{"compound": "amorphous HfO2 surface bearing 6.7 OH groups per nm²", "system": "inhibitor layer of butylamine (bound by BuNH2 + OH* → C4H10N* + H2O), 1.19 nm² cell", "method": "ωB97M-V//r2SCAN+rVV10", "remark": "r2SCAN+rVV10 missed its lab check on layers' densities and losses; one patch of a glass that a learned potential made; the full layer is unfavourable at 200 °C and 100 Pa", "number of molecules per unit area at saturation (until sites run out or further molecules gain over 0.5 eV less than the first) [molecules per nm²]": 4.2}
{"compound": "In-Ga-Zn oxide (amorphous, 3:2:1 metal atomic ratio)", "system": "Zn atom (neighbours O at 1.95, 1.97, 1.98 and 2.03 Å; H at 1.67 Å; nearest metal In at 3.04 Å; 1.67 Å from the defect) at interstitial H (charge 0; as H on metal; nearest metals Zn at 1.7 Å, Zn at 2.3 Å, Ga at 2.9 Å, Ga at 3.2 Å and Ga at 3.3 Å)", "method": "LAK on r2SCAN geometries", "remark": "a learned potential made the glass; the structure isn't a minimum in HSE06; the isotropic part lacks core polarization; this form is never the stable one in HSE06", "a_iso(⁶⁷Zn) [MHz]": -31.1, "smallest-magnitude principal value of the ⁶⁷Zn hyperfine tensor [MHz]": -2.6, "principal ⁶⁷Zn HFCC (middle in magnitude) [MHz]": -32.4, "principal value of A(⁶⁷Zn) with the largest magnitude [MHz]": -58.3}
{"compound": "bare Mo(110)", "system": "surface Mo atom (bonded to 10 Mo, and to Si of the adsorbate; level with the adsorbate-free surface's top heavy atom; one of 2 alike) beside reacted SiCl4 (split into ClSi (on Mo) and 3 × Cl (on Mo)), coverage 0.89 per nm²", "method": "RPBE ΔSCF on r2SCAN+rVV10 geometries", "remark": "its lab check passed, but had no case like this; other products may be lower", "binding energy Eb of the molybdenum 3d5/2 level with respect to the Fermi energy after calibration to one experimental line [eV]": 227.54, "Mo 3d5/2 binding energy shift relative to the substrate peak [eV]": -0.36}
{"compound": "GaMe adsorbed on hydroxylated α-Al2O3(0001), with 15.3 bridging OH per nm²", "system": "coverage 0.73 per nm², intact", "method": "r2SCAN+rVV10", "net Bader charge of the adsorbate [e]": 0.04, "vacuum level shift ΔE_vac due to adsorption [eV]": 0.52}
{"compound": "dissociative electron attachment to gas-phase SO2I2 yielding SOI2⁻ + O", "method": "PBE0-D3(BJ)//ωB97X-D3(BJ)", "remark": "not checked against measurements", "Eth (thermochemical, 0 K) [eV]": 1.06}
{"compound": "gas-phase dissociative ionization e⁻ + HfPhCl3 → HfPhCl2 + Cl⁺ + 2 e⁻", "method": "PBE0-D3(BJ)//ωB97X-D3(BJ)", "remark": "not checked against measurements", "Eth (thermochemical, 0 K) [eV]": 18.31}
{"compound": "gas-phase reaction Al(iPr-amd)Cl2 → Al(CH3)Cl2 + CH3CH(CH3)NCNCH(CH3)CH3", "system": "iPr-amd: N,N'-diisopropylacetamidinate", "method": "PBE0-D3(BJ)", "remark": "a bond opens before this saddle, over an unknown barrier", "imaginary frequency of the transition state (magnitude) [cm^-1]": 421, "transition-state C–C bond length for the bond being broken [angstrom]": 2.078, "breaking Al-N bond distance at the TS [angstrom]": 1.834, "aluminum-carbon distance in the activated complex (bond being formed) [angstrom]": 2.072}
{"compound": "model native oxide of Cu: Cu2O(100), bridging OH coverage 5.6 per nm²", "system": "dicarbonyl(cyclopentadienyl)(ethyl)ruthenium adsorbed, 1.43 nm² cell", "method": "r2SCAN+rVV10", "supercell dipole moment change due to adsorption, positive when the positive end points to the vacuum [e Å]": 0.35, "ZPE correction to E_ads [eV]": 0.03, "entropy change upon adsorption within the harmonic approximation, T = 250 °C, p = 1 bar [J/(mol K)]": -187}